DFT results

* ScNbNi4Al2 (P4/mmm): DFT-r2SCAN states at the Fermi level 0.68 per eV per atom
* orthorhombic PdRhCo3 (Cmcm, No. 63): DFT-r2SCAN states at the Fermi level 0.75 per eV per atom
* tetragonal InPd7As2Te2 (I4/mmm, No. 139): DFT-r2SCAN states at the Fermi level 0.28 per eV per atom
* Zr2VAlN (P4/mmm): DFT-r2SCAN states at the Fermi level 0.74 per eV per atom